DFT results

[r2SCAN meta-GGA] AlBN2 [P3m1], (11-20) surface, 8.6 Å film (remark: doubtful: it includes the strain energy of another functional's geometry): surface energy = 1.1 J/m²
[HSE06@PBE] SnBiSbS4, sheet: computed widest gap near the Fermi level = 1.075 eV, computed gap between filled and empty levels = 1.075 eV
[PBE+D4] Bi5SbTe5Se [P3m1]: computed band gap = 0.0 eV
[PBEsol+D3(BJ)] rhombohedral AsIn2P [#160], (11-20) face, film 6.4 angstroms in thickness: ionization potential = 5.1 eV
[DFT (PBEsol)] cubic Cl6CsSnTl [#216]: volume = 29 Å³ per atom
[DFT (PBEsol)] ZrRuP [Pnma]: density of states within about 0.4 eV of the Fermi level = 0.551 states/eV per atom
[DFT (PBEsol)] hexagonal scandium monotelluride [#194], point defect Cl_Te (site 1 of 2), dopant: Cl, 25%: density of states within about 0.4 eV of the Fermi level = 0.781 states/eV per atom
[PBE+D3] strontianite (SrCO3) [Pnma], (001) surface, 17.0 Å film (remark: doubtful: it includes the strain energy of another functional's geometry): surface energy = 0.9 J/m²
[PBEsol+D3(BJ)] monoclinic BiSb5Te9 [#8], 2D slab, 2L: electron affinity = 4.3 eV
[DFT (PBEsol)] hexagonal diamond silicon [#194], neutral point defect Si_i, pure-element reservoirs, 36-atom supercell: defect formation energy = 2.8 eV
[SevenNet-0 (machine-learned potential)] monoclinic Be3S4Se2Zn3 [#8]: energy of formation = -0.8 eV per atom
[MACE-MPA-0 (machine-learned potential)] L10 iron palladium: volume = 14 Å³ per atom
[DFT (PBEsol)] zinc-blende SiGe [F-43m], (110) surface, 3.9 Å film, hydrogen-capped: computed band gap = 2.1 eV [measured: Si0.5Ge0.5 (alloy, amorphous): optical gap 1.43 eV (film, hydrogenated a-Si,Ge:H, about 50 at.% Ge, magnetron sputtered, Tauc plot)]
[DFT-LDA] monoclinic Cu2H [#12], neutral point defect B_i, 36-atom host supercell, H-rich regime (remark: doubtful: it includes the strain energy of another functional's geometry): defect formation energy = 1.7 eV
[rev-vdW-DF2] trigonal NbS7SeW3 [#156], neutral point defect Vac_S (site 7 of 7), pure-element reservoirs, 36-atom supercell: defect formation energy = 2.8 eV
[HSEsol] trigonal Al6C3S2Se [#157], (10-10) face, film 10.4 angstroms in thickness: ionization potential = 5.3 eV
[DFT (PBE)] B2 RuSi, (110) face, film 6.2 angstroms in thickness (remark: doubtful: it includes the strain energy of another functional's geometry): surface energy = 1.6 J/m²
[HSE06@PBE] zinc-blende aluminum nitride, (110) face, film 9.3 angstroms in thickness: ionization potential = 6.6 eV [measured: AlN (P63mc): ionisation energy 9.5 eV (air-exposed epitaxial film, unchanged after sputter and anneal, synchrotron ARUPS)]
[HSE06@PBE] HfZrO4 [P21/m], (010) surface, 7.2 Å film: computed band gap = 5.5 eV
[PBE+D3(BJ)] CuO [P42/mmc], (101) surface, 10.1 Å film: density of states within about 0.2 eV of the Fermi level = 0.601 states/eV per atom
[PW91] orthorhombic Ag3AuCu2In2 [#25]: density of states within about 0.4 eV of the Fermi level = 0.284 states/eV per atom
[DFT-LDA] cubic Ba4OS3 [#221] (remark: doubtful: it includes the strain energy of another functional's geometry): energy of mixing from BaO and BaS in the Fm-3m structure = 148.5 meV/atom
[DFT (PBEsol)] CoNiSi4 [P4/mmm]: lattice constant a = 3.769 Å, lattice constant c = 5.339 Å, density = 5.036 g/cm³, mean distance to the nearest neighbour = 2.300 Å, shortest distance between two atoms = 2.296 Å
[DFT (PBEsol)] trigonal SbTe [#164]: lattice constant a = 4.296 Å, lattice constant c = 23.34 Å, density = 6.661 g/cm³, mean distance to the nearest neighbour = 3.018 Å, shortest distance between two atoms = 2.929 Å [measured: a = 4.26, c = 23.9 Å (BiSe type)]